{"compound": "e + MgI(NH₂) → I + Mg(NH₂)+ + 2e (dissociative ionization, gas phase)", "method": "r2SCAN-D4//ωB97X-D3(BJ)", "remark": "not checked against measurements", "reaction threshold energy from thermochemistry at 0 K [eV]": 10.65}
{"compound": "platinum", "space_group": "Fm3̄m, #225", "system": "freestanding 1.13 nm (111) film, 5 atomic layers, 300 K, current along [10-1], by projection on atomic spheres", "method": "PBEsol", "ballistic conductance projected onto layer 1 from the top, normalized to the total [%]": 19.2, "ballistic conductance projected onto layer 2 from the top, normalized to the total [%]": 20.8, "ballistic conductance projected onto layer 3 from the top, normalized to the total [%]": 20.1}
{"compound": "gas-phase dissociation IrMeCl2⁻ → IrCl2⁻ + CH3", "method": "ωB97M-V//ωB97X-D3(BJ)", "remark": "not checked against measurements", "ΔE of dissociation at 0 K [eV]": 2.03}
{"compound": "the reaction CH2NH2* → CH2NH* + H* on Mo(321)", "method": "r2SCAN+rVV10//rev-vdW-DF2", "remark": "the same calculation in rev-vdW-DF2 missed its lab check", "forward activation barrier from the adsorbed reactant [eV]": 1.01}
{"compound": "monoclinic HfO2(010) between W(110) electrodes with 5.6 more O per nm²", "system": "O atom (bonded to 2 Hf at 2.00 to 2.06 Å and 1 W at 2.01 Å; 1.9 Å into the monoclinic HfO2(010) from the electrode's outer plane) in a stack", "method": "LAK ΔSCF on r2SCAN geometries", "remark": "atoms' shifts narrowly missed their lab check; one small model of the interface; the oxide's binding energies are probably too high", "E_B(O 1s) relative to E_F, calibrated to one measured peak [eV]": 530.29}
{"compound": "cation-deficient wurtzite Al₀.₇₅Sc₀.₂₅N with 2.08% of cation sites vacant to compensate Ge on 6.25% of cation sites", "system": "stress-free, one quasi-random Al32Sc12Ge3N48 cell, single domain", "method": "LDA", "remark": "not checked against measurements", "C11 [GPa]": 314, "C12 [GPa]": 148, "C13 [GPa]": 122, "C33 [GPa]": 225, "C44 [GPa]": 95}
{"compound": "a-HfO₂ slab with 6.7 surface OH per nm²", "system": "reaction O-H* + HfCp2Me2 → O-Hf(C5H5)2Me* + CH4 (HfCp2Me2 = bis(cyclopentadienyl)dimethylhafnium) at a full inhibitor layer of acetic acid (bound by AcOH + OH* → C2H3O2* + H2O; 6.7 per nm²), less one molecule per cell,, 1.19 nm² cell, gas at 10 Pa", "method": "transition-state theory on rev-vdW-DF2//r2SCAN+rVV10", "remark": "not checked against measurements; a surface atom is drawn up, over an unknown barrier; an unconfirmed saddle; one patch of a glass that a learned potential made; with estimated vibrations", "log10(r_net / s⁻¹) per site at 150 °C, competing reactions neglected": -12.1, "log10(r_net / s⁻¹) per site at 250 °C, competing reactions neglected": -10.2, "log10(r_net / s⁻¹) per site at 350 °C, competing reactions neglected": -9.0}
{"compound": "the aqueous cleavage of the Si-O bond of Si(OH)2F-OSiH3 (a cluster model of SiO2) by OH⁻", "system": "no further explicit waters, etchant at 1 mol/L, associative path", "method": "DLPNO-CCSD(T)/CBS//B3LYP-D4 plus ωB97M-V/SMD solvation", "remark": "this method missed its lab check; the change with temperature is unreliable; with so few waters the separated reactants lie too high, so the etchant seems too reactive", "log10(k_Eyring/s⁻¹) per bond at 80 °C with 1 mol/L etchant": 4.2}
{"compound": "amorphous phase of In-Ga-Zn-O with 1:1:4 cation stoichiometry", "system": "O atom (bonded to 1 In, 1 Ga and 1 Zn; 3.24 Å from the defect) at an O vacancy holding two H (charge +2; as one H on metal and a hydroxyl; the missing O was bonded to 2 Ga and 1 Zn; nearest metals Ga at 1.8 Å, Zn at 1.9 Å, Ga at 2.0 Å, Ga at 3.2 Å and Ga at 3.4 Å)", "method": "r2SCAN", "remark": "not checked against measurements; a learned potential made the glass; without the cell's charged background, about 0.2 eV higher per unit of positive charge; with the core hole its sign may differ", "O 1s binding energy shift in the initial-state approximation, relative to the O mean in the pristine film [eV]": -0.28, "initial-state O 1s core-level shift (CLS) from the same atom's binding energy in the pristine structure [eV]": 0.03}
{"compound": "gas-phase protolysis MoOCl4 + (CH3)2NNH2 → MoO(CH3N(CH3)NH)Cl3 + HCl", "method": "transition-state theory with Eckart tunneling on PBE0-D3(BJ)//ωB97X-D3(BJ)", "remark": "the same calculation in ωB97M-V missed its lab check on rates; overstated, as the saddle lies below the reactants", "log10 k_HPL at 100 °C (k in cm³/molecule/s)": -9.8, "log10 k_HPL at 200 °C (k in cm³/molecule/s)": -10.8, "log10 k_HPL at 300 °C (k in cm³/molecule/s)": -11.6, "log10 k_HPL at 400 °C (k in cm³/molecule/s)": -12.2}
{"compound": "the aqueous cleavage of the Si-O bond of Si(OH)3-OSi(OH)3 (a cluster model of SiO2) by water", "system": "no further explicit waters, etchant at 1 mol/L, associative path", "method": "DLPNO-CCSD(T)/CBS//B3LYP-D4 plus ωB97M-V/SMD solvation", "remark": "this method missed its lab check; the change with temperature is unreliable", "log₁₀(k_TST/s⁻¹) per bond (pure H₂O, 80 °C)": -9.3, "log₁₀(k_TST/s⁻¹) per bond (pure H₂O, 160 °C)": -6.2}
{"compound": "dissociation of adsorbed CH₃CH(CH₃)CH₂CH(CH₃)CH₃ into adsorbed CH₃CH(CH₃)CH₂C(CH₃)CH₃ and H on Ru(101̄5)", "method": "harmonic transition-state theory on RPBE//rev-vdW-DF2", "log10 of the reverse reaction rate per site in s⁻¹ at unit coverages and 300 °C": 7.1, "log₁₀ of the surface reaction probability per collision from the gas phase at 300 °C": -13.3}
{"compound": "monoclinic arsenic telluride", "system": "Znᵢ center", "method": "DD-RSH-CAM", "remark": "a lower state may be missing; this method missed its lab check", "highest thermodynamically stable charge state [e]": 2, "lowest charge state that is stable [e]": 0.00}
{"compound": "an isolated pair of neutral Kr and Tl atoms", "system": "lowest electronic state found, relative to the separate atoms", "method": "scalar-relativistic CCSD(T)", "remark": "not checked against measurements; lacks spin-orbit coupling, which matters here", "pair potential V(r) at r = 3 Å [eV]": 0.184, "pair potential V(r) at r = 3.25 Å [eV]": 0.043, "pair potential V(r) at r = 3.5 Å [eV]": -0.011}
{"compound": "the reactant complex of the gas-phase oxidative addition PtCl2(CO) + CH3OH → PtH(CH3O)Cl2(CO)", "system": "singlet", "method": "PW6B95-D3(BJ)//ωB97X-D3(BJ)", "remark": "not checked against measurements", "ΔH(298 K) relative to separated reactants [kJ mol⁻¹]": -140.7}
{"compound": "amorphous SiO2 with 4.1 OH per nm²", "system": "tetrakis(dimethylamido)hafnium adsorbed on a full inhibitor layer of pivalic acid (bound by tBuCOOH + OH* → C5H9O2* + H2O; 2.8 per nm²), 1.45 nm² cell", "method": "transition-state theory on HSE06-D3(BJ)//r2SCAN+rVV10", "remark": "not checked against measurements; one patch of a glass that a learned potential made; the slab has a lower form; with estimated vibrations", "log10 of the molecular desorption rate constant in s⁻¹ at 150 °C": 11.3, "log10 of the molecular desorption rate constant in s⁻¹ at 250 °C": 12.8}